Computed values

With GGA-PBE, we obtain for a neutral Si vacancy (site 3 of 4) in PtPd2NiSi4 (Pm) (32-atom cell, from the pure elements) a formation enthalpy of 1.1 eV. With DFT-LDA, we obtain for a (110)-oriented surface of TaRu2Al intermetallic (P4/mmm, no. 123) (film 8.8 angstroms in thickness) a work function φ of 4.9 eV. Calculations on the (100) surface of C54 TiGe2 (Fddd) (3.7 Å film) with SevenNet-0 (machine-learned potential) yield a surface energy σ of 1.0 J/m^2. Calculations on a (10-10)-oriented LiSbTe2 surface (P-3m1, no. 164) (film 7.4 angstroms in thickness) with GGA-PBEsol yield an E_vac − E_CBM of 4.1 eV. Calculations on a (010)-oriented Ga3P2As surface (Imm2, no. 44) (film 5.8 angstroms in thickness) with MACE-MPA-0+D3(BJ) (machine-learned potential) yield a surface energy σ of 1.0 J/m^2. Calculations on a (010)-oriented Sb2SeTe2 surface (Pm, no. 6) (film 6.3 angstroms in thickness) with rSCAN (remark: doubtful: it includes the strain energy of another functional's geometry) yield a surface energy σ of 0.4 J/m^2. Calculations on a nanosheet of ordered InSe0.5S0.5 (P63mc, no. 186) (3L) with PBEsol+D3(BJ) (remark: doubtful) yield an ionization energy of 6.0 eV. With r2SCAN meta-GGA, we obtain for an Al substitutional on As in SrMn2As2 (strontium manganese arsenide) (P-3m1, no. 164) (on 1 of 12 sublattice sites) (remark: not the ground state; doubtful: it includes the strain energy of another functional's geometry) a substitution energy of 2.2 eV. Calculations on a (110)-oriented ordered Sc0.5In0.5N surface (P4/mmm, no. 123) (film 4.5 angstroms in thickness) with PBE0 yield a theoretical minimum direct band gap of 2.177 eV. Calculations on a (11-20)-oriented surface of CoCu3Al2 intermetallic (R-3m, no. 166) (film 3.9 angstroms in thickness) with GGA-PBE (remark: doubtful) yield a spin polarization around the Fermi energy of -44.45 %. Calculations on a (11-20)-oriented Pb5S2Se2Te surface (R-3m, no. 166) (film 8.6 angstroms in thickness) with LAK (remark: doubtful: it includes the strain energy of another functional's geometry) yield a surface energy σ of 0.2 J/m^2. Calculations on an In substitutional on Mg in antifluorite PbMg2 (on 1 of 16 sublattice sites) with GGA-PBE yield an electronic density of states near the Fermi level (within about 0.4 eV) of 0.220 states/eV per atom.